Calculated properties

GGA-PBEsol gives AlB2-type TaB2 (space group P6/mmm, no. 191) a heat of formation of -0.7 eV/atom. In experiments on TaB2 (P6/mmm), the formation enthalpy is -209.3 kJ/mol (hexagonal).
HSE06@PBE predicts that ZnGeN2 (space group I-42d) has a calculated electronic band gap of 3.0 eV. As measured, ZnGeN2 (Pna21) has a band gap of 3.3 eV (approximate value).
HSE predicts that tetragonal Ti4Ni4In2SbP (space group I-4, no. 82) has a ρ of 6.957 g/cc, an average nearest-neighbor distance ⟨d_NN⟩ of 2.422 Å, a cell length a of 5.779 Å, a c of 11.56 Å and a P-site bond length averaged over the 4 nearest neighbours of 2.328 Å.
r²SCAN predicts that NiAs-type SnCu (space group P63/mmc, no. 194) has an intrinsic resistivity at 300 K of 6 μΩ cm.
MVS predicts that rhombohedral CuYTe2 (space group R3m, no. 160) has a directional harmonic mean hole mass ⟨1/m_h*⟩⁻¹ of 0.410 m0.
optPBE-vdW predicts that trigonal BaTaNbF6 (space group P312, no. 149) has a maximum phonon frequency at Γ (simulation cell) of 485.4 cm-1 and an excess enthalpy over a mechanical mixture of P-31m BaTa2F6 and P-31m BaNb2F6 of -1.956 meV atom⁻¹.
EAM (force field) gives Ta3Mo4 (space group R-3m) a stiffness matrix element C44 of 89.98 GPa, a Poisson's ratio from the Hill-averaged bulk and shear moduli of 0.318, a v_L (polycrystal) of 5.167 km s⁻¹, an aggregate shear-wave velocity V_S of 2.671 km s⁻¹ and a θ_D from elastic constants of 349.3 K.
GGA-PBEsol predicts that rhombohedral CaHgI2 (space group R-3m, no. 166) ((11-20) plane strained biaxially by +4.5%, remaining dimensions unchanged) (remark: without LO-TO splitting) has a highest Γ-point phonon frequency of 205 cm-1.
HISS predicts that tetragonal VPd2Pt (space group P4/mmm, no. 123) has a calculated electronic band gap of 0.0 eV.
PET-OMAD-S (machine-learned potential) predicts that cubic ordered Mg0.25Hg0.75S (space group P-43m, no. 215) has a v_L (polycrystal) of 3.511 km s⁻¹, an aggregate shear-wave velocity V_S of 1.565 km s⁻¹ and a θ_D from elastic constants of 180.9 K.
PET-MAD-S 1.6 (machine-learned potential) gives tetragonal BaPbF4 (space group P4/mmm, no. 123) (remark: without LO-TO splitting) a highest Γ-point phonon frequency of 318 cm-1.
HSE gives Rb4I3BrF4 (space group Amm2) (+1.5% uniaxial strain along [001]) a calculated E_g^dir of 2.736 eV.
GGA-PBEsol gives TaPtGa (space group F-43m) (+2% uniaxial strain along [110], other dimensions held) an energy relative to the unstrained structure of 6.157 meV atom⁻¹ and a uniaxial tensile stress (negative in compression) of 5.981 GPa.
r2SCAN-L gives tetragonal Cs2NbF4 (space group I4/mmm, no. 139) a volume of 20 Å3/atom.
GGA-PBEsol predicts that Al3NPAs (space group P3m1) (+2% uniaxial strain along [1-100]) has an energy relative to the unstrained structure of 1.487 meV atom⁻¹ and a uniaxial tensile stress (negative in compression) of 1.438 GPa.
GGA-PBEsol gives orthorhombic Ge2Sn4SiC (space group Amm2, no. 38) ([100] axis strained uniaxially by +0.8%) (remark: without LO-TO splitting) a highest Γ-point phonon frequency of 494 cm-1.
PET-OMAD-S (machine-learned potential) predicts that tetragonal NaInS2 (space group I-42d, no. 122) has a VRH shear modulus G of 7.55 GPa, an E_Hill of 20.75 GPa, a stiffness matrix element C11 of 55.18 GPa, a stiffness matrix element C12 of 28.00 GPa, a stiffness matrix element C13 of 28.81 GPa and a stiffness matrix element C33 of 23.86 GPa.
HSE gives tetragonal Zr2O (space group P42/mnm, no. 136) a calculated electronic band gap of 0.0 eV.
HSE predicts that monoclinic TaNb3P4O4 (space group Cm, no. 8) has a volume of 19 Å3/atom.
GW (G0W0 from r2SCAN) gives tetragonal CaGeP2 (space group I-42d, no. 122) a calculated E_g^dir of 2.364 eV.
optB88-vdW gives D03 Mg3Y an electronic density of states near the Fermi level (within about 0.2 eV) of 0.471 states/eV per atom and an average Fermi velocity of 6.167 10⁵ m/s.
r²SCAN gives CsRbCa2As2 (space group P4mm) a softest optical mode frequency at q = 0 (negative if unstable) of 46.31 cm-1, a directionally averaged lattice thermal conductivity κ_L at 300 K of 1.468 W/mK, a lattice thermal conductivity κ_⊥ (normal to c) at 300 K of 1.883 W/mK, a lattice thermal conductivity in the c direction at 300 K of 0.639 W/mK and a lattice thermal conductivity (κ_xx + κ_yy + κ_zz)/3 at 300 K with one isotope per element of 1.488 W/mK.
GGA-PBEsol gives tetragonal YZrTe (space group P4/nmm, no. 129) (with the lattice vectors of ScZrTe) a (ρλ)_c of 32.31 10⁻¹⁶ Ω m².
r²SCAN gives tetragonal La2Pd2PBiO2 (space group P4mm, no. 99) an electronic density of states near the Fermi level (within about 0.2 eV) of 0.473 states/eV per atom.
MACE-MPA-0 (machine-learned potential) gives rhombohedral ordered Sn2.5Si0.5Pb2 (space group R3m, no. 160) a volume of 36 Å3/atom.
MACE-MPA-0 (machine-learned potential) gives L12 Fe3Al (space group Pm-3m, no. 221) a volume of 12 Å3/atom.
LAK predicts that trigonal MoTaSnSe6 (space group P3m1, no. 156) (remark: doubtful: it includes the strain energy of another functional's geometry) has a heat of formation of -0.4 eV/atom.
HSEsol predicts that tetragonal Ag2CdSe4 (space group I41/a, no. 88) (6 GPa) has a calculated electronic band gap of 0.8 eV.
HSE03+SOC gives Ta2NbN3 (space group P-62c) a volume of 11 Å3/atom.
GGA-PBEsol gives Mg7HgO8 (space group Cmmm) an average electron effective mass of 0.31 m0.
SevenNet-0 (machine-learned potential) predicts that hexagonal Pd3Pt3GeSi2 (space group P-6, no. 174) has a softest optical mode frequency at q = 0 (negative if unstable) of 38.75 cm-1.
MACE-MPA-0 (machine-learned potential) predicts that rhombohedral Pb3GeO8 (space group R-3, no. 148) has a heat of formation of -1.1 eV/atom.